AlAsP (P content 75%)/AlAsP (P content 50%) interface on a (110) GaAs substrate | HSE06 + spin-orbit coupling | conduction band offset (second layer relative to the first layer): 0.080 eV | valence band offset (first layer relative to the second layer): -0.065 eV | calculated band gap Eg of the first layer: 1.983 eV | calculated band gap Eg of the second layer: 1.999 eV
Cu(001) on KBr(001) (rock salt structure) | r²SCAN+rVV10 with HSE06 band edges | Schottky barrier Φn: 2.22 eV
TaC(100) grown on cubic CdSe(100) | r²SCAN+rVV10 (remark: this method failed a lab check: work of separation) | work of interfacial separation: 0.92 J m⁻²
Ni3Ge(111) grown on VNi3(112) | r²SCAN+rVV10 | work of interfacial separation: 4.87 J m⁻² | shortest nearest-neighbor distance across the interface: 2.45 Å | ΔΦ (film relative to the substrate): -0.09 eV
Pt(111) grown on Cu6Sn5(100) | r²SCAN+rVV10 | work of interfacial separation: 3.15 J m⁻² | shortest nearest-neighbor distance across the interface: 2.53 Å | ΔΦ (film relative to the substrate): 1.22 eV
TaAs2(20-1) grown on Ga2AsP(100) [zincblende (110)] | r²SCAN+rVV10 | shortest nearest-neighbor distance across the interface: 2.33 Å | interface dipole Δ: 0.97 eV
a-Ti0.9Zr0.1O2/Si interface | dielectric-dependent PBE0 (remark: a learned potential made the glass; this method failed its lab check) | calculated insulator band gap: 4.836 eV
Sn(100) on ZnWO4(010) (wolframite structure) | r²SCAN+rVV10 with HSE06 band edges | Schottky barrier Φn: 0.61 eV
HfW2(111)/BeO(0001)A | r²SCAN+rVV10 with HSE06 band edges (remark: this method failed a lab check: a barrier's change between two metals on one substrate) | Schottky barrier Φn: 4.89 eV | Schottky barrier Φp: 4.71 eV
Bi2Al4O9(100) deposited on InSb(110) | r²SCAN+rVV10 with HSE06 band edges | valence band offset (film relative to the substrate): -1.29 eV | conduction band offset (film relative to the substrate): 2.48 eV
TaB2(10-12) grown on cubic TaN(100) | r²SCAN+rVV10 | work of interfacial separation: 4.07 J m⁻² | shortest nearest-neighbor distance across the interface: 2.16 Å | ΔΦ (film relative to the substrate): 0.94 eV
InP/In0.8125Al0.1875P on InP(001) | HSE06 + spin-orbit coupling | conduction band offset (second layer relative to the first layer): 0.250 eV | valence band offset (first layer relative to the second layer): 0.041 eV | calculated band gap Eg of the first layer: 1.384 eV | calculated band gap Eg of the second layer: 1.676 eV
a-Hf0.7Nb0.3O2.15/1L WS2 interface | r²SCAN with hybrid band edges (remark: a learned potential made the glass; this method failed its lab check) | electron tunneling barrier: 0.99 eV | hole tunneling barrier: 2.493 eV
Fm-3m Ir2P(110) on F-43m BP(110) | r²SCAN+rVV10 | shortest nearest-neighbor distance across the interface: 2.00 Å | interface dipole Δ: 0.04 eV
Os on AlAs(001) | r²SCAN with HSE06 band edges (remark: this method failed a lab check: a barrier's change between two contacts on one III–V crystal; this method failed a lab check: a barrier's change between two nitrides or other such compounds on Si or Ge) | Schottky barrier Φn: 1.11 eV | Schottky barrier Φp: 0.88 eV
ScPtSb(110) grown on InAs(110) | r²SCAN+rVV10 | work of interfacial separation: 1.69 J m⁻² | shortest nearest-neighbor distance across the interface: 2.59 Å | interface dipole Δ: 0.04 eV